* Te-doped AlSb (F-43m, 2.7×10²⁰ cm⁻³, 1.56% of Sb sites substituted), periodically repeated neutral impurity, at the pure host's r2SCAN+rVV10 lattice constants, SOC not included: r²SCAN (remark: not checked against measurements) calculated band gap E_g of the undoped host 1.469 eV
* α-Ga₂O₃ (R-3c) with Ta at 6.25% of the Ga positions and a dopant density of 2.6 × 10²¹ /cm³, regularly spaced neutral dopants, constrained to the pristine r2SCAN cell, no SO coupling: LAK on r²SCAN geometries (remark: not checked against measurements) calculated band gap E_g of the undoped host 3.833 eV